monoclinic gallia, uniaxially strained by +1% along [010] by PBE => first-shell O bond distance (max.) 2.125 Å, average Poisson strain -0.273 %
WMoO6 in Amm2, at 6 GPa by PBE => first-shell O bond distance (max.) 1.893 Å, relative volume change -4.342 %
HfO8Ti3 in P2/m, #10, -0.5% (100) biaxial strain by LDA => first-shell O bond distance (max.) 2.066 Å, perpendicular strain ε_⊥ along the (100) normal 0.656 %
BaO6SnSrTi in Pmmm, #47 by PBE => first-shell O bond distance (max.) 2.083 Å
GeO8SiSn2 in C2, #5, -0.75% (100) biaxial strain by PBEsol => first-shell O bond distance (max.) 1.966 Å, perpendicular strain ε_⊥ along the (100) normal 0.777 %
BaO2S2SrZn2 in Amm2, #38, -0.75% (001) biaxial strain by PBEsol => first-shell O bond distance (max.) 1.972 Å, perpendicular strain ε_⊥ along the (001) normal 0.636 %
Hf2O8TiW in Pmmm, #47, uniaxially strained by +0.8% along [100] by PBEsol => first-shell O bond distance (max.) 2.086 Å, average Poisson strain -0.260 %
O6RuSr2Zr in C2/m, #12, uniaxially strained by -2.4% along [001] by PBE => first-shell O bond distance (max.) 2.094 Å, average Poisson strain 0.825 %
Bi2MgO5 in Cmcm, #63, 6 GPa by PBEsol => first-shell O bond distance (max.) 2.464 Å, relative volume change -5.275 %
GeSiO4 in Cmmm, -1.2% uniaxial strain along [100] by PBE => first-shell O bond distance (max.) 1.949 Å, average Poisson strain 0.147 %
NbO5V in Cm, #8, 8 GPa by PBEsol => first-shell O bond distance (max.) 2.157 Å, relative volume change -5.021 %
Nb3O8V in Cmmm, #65, uniaxially strained by -1% along [010] by r2SCAN (remark: not the ground state) => first-shell O bond distance (max.) 2.088 Å, average Poisson strain 0.201 %
Si2GeO6 in C222, at 5 GPa by PBEsol => first-shell O bond distance (max.) 1.721 Å, relative volume change -4.094 %
GeN2OSi in Cm, #8, uniaxially strained by +1% along [010] by PBE => first-shell O bond distance (max.) 1.779 Å, average Poisson strain -0.234 %
orthorhombic tridymite (SiO2) in C2221, -2% biaxial strain in the (001) plane by PBE => first-shell O bond distance (max.) 1.637 Å, perpendicular strain ε_⊥ along the (001) normal 0.023 %
Hf3O8Zr in Pmm2, #25, +1.6% (100) biaxial strain by PBEsol => first-shell O bond distance (max.) 2.084 Å, perpendicular strain ε_⊥ along the (100) normal -1.237 %